{"compound": "SiF adsorbed on Si-terminated Mo3Si(110)", "method": "RPBE//rev-vdW-DF2", "remark": "the same calculation in rev-vdW-DF2 missed its lab check", "ΔE_f (vs. HF(g), SiH4(g), H2(g)) [eV]": -1.29}
{"compound": "Ni(111) with adsorbed cyclo-C(CHCH2)CHCHCHCH", "method": "optB88-vdW//rev-vdW-DF2", "remark": "the same calculation in rev-vdW-DF2 missed its lab check", "formation energy ΔE_f with respect to gaseous CH4 and H2 [eV]": 5.94}
{"compound": "F on O's site in amorphous In-Ga-Zn oxide (In:Ga:Zn = 1:2:1)", "system": "mean over sites, Fermi level at the conduction band minimum, against ½F2 and ½O2", "method": "HISS", "remark": "a learned potential made the glass; not checked against measurements", "defect formation energy E^f[X^q] for q = +1 [eV]": -0.44}
{"compound": "N_O in amorphous In-Ga-Zn-O (In:Ga:Zn = 5:1:6)", "system": "at an O site originally bonded to In at 2.03 Å, Zn at 2.05 Å, In at 2.09 Å, Zn at 2.44 Å, Fermi level at the conduction band minimum, against ½N2 and ½O2", "method": "HSE06", "remark": "a learned potential made the glass; not checked against measurements, and a related check on crystals missed; a single hole may be bound too weakly; one site in one model", "defect formation energy E^f[X^q] for q = 0 [eV]": 4.89}
{"compound": "molybdenum carbide (MoC)", "space_group": "P-6m2, hexagonal", "system": "neutral Mo vacancy", "method": "RPBE on r²SCAN geometries", "remark": "not checked against measurements", "formation energy referenced to bulk Mo [eV]": 5.59}
{"compound": "CH2C on (010)-oriented NiSi with a mixed Ni/Si terminating layer (crystal axes chosen so that b < a < c)", "method": "RPBE//rev-vdW-DF2", "remark": "the same calculation in rev-vdW-DF2 missed its lab check", "formation energy ΔE_f with respect to gaseous CH4 and H2 [eV]": 2.38}
{"compound": "Rh(hfac) adsorbed on Rh(111)", "system": "hfac: hexafluoroacetylacetonate", "method": "RPBE//rev-vdW-DF2", "remark": "the same calculation in rev-vdW-DF2 missed its lab check", "formation energy E_f with respect to solid rhodium and gaseous H2O, CH4, HF and H2 [eV]": 13.01}
{"compound": "Co(PF3) on Co(0001)", "method": "rev-vdW-DF2", "remark": "this method missed its lab check; a bond is so stretched that an adsorbate may be little more than its pieces; a ligand is bound by another atom than usual; some starts fell apart, so it may be short-lived", "reaction energy to form it from solid cobalt and gaseous HF, PH3 and H2 [eV]": -1.78}